DFT results

Within r2SCAN+rVV10 with HSE06 band edges, cubic zinc gallate (110) covered by face-centered cubic silver(110), coincidence cell 2 (remark: this method failed a lab check: a barrier's change between two metals on one substrate) is found to have an electron injection barrier of 0.749 eV and a hole injection barrier of 3.67 eV.
rhombohedral barium hexafluorosilicate (112̄0) covered by MAX-phase Zr₂InN(0001) was studied in r2SCAN+rVV10 with HSE06 band edges (remark: this method failed a lab check: a barrier's change between two metals on one substrate), where its electron injection barrier equals 2.90 eV and its hole injection barrier equals 7.42 eV.